When a neutral I interstitial in SrCuO6I (P312) (27-atom cell, from the pure elements) is calculated with hybrid DFT (HSE06) (remark: doubtful: two programs disagree under PBEsol), the formation enthalpy is 1.55 eV.
We ran hybrid DFT (HSE06) on the (010) surface of Y6CoBr10 (P-1) (8.0 Å film) and found that its magnetic moment per atom is 0.06 μB per atom.
When neutral antisite Ba on the Pb sublattice in BaO6PbSn2 (Pmm2) (40-atom host supercell, chemical potentials taken from the elemental phases) is calculated with hybrid DFT (HSE06) (remark: doubtful: it includes the strain energy of another functional's geometry), the formation enthalpy is -4.48 eV.
When Pb14Pd3Pt3 (R3m) is calculated with DFT (r2SCAN), the crystallographic density D_x is 12.44 g/cm³, the mean nearest-neighbour distance is 2.929 angstrom, the unit-cell parameter a is 14.21 angstrom, the cell length c is 8.717 angstrom, the average nearest-neighbor distance around Pt (CN = 9) is 2.987 angstrom and the average nearest-neighbor distance around Pd (CN = 9) is 2.985 angstrom.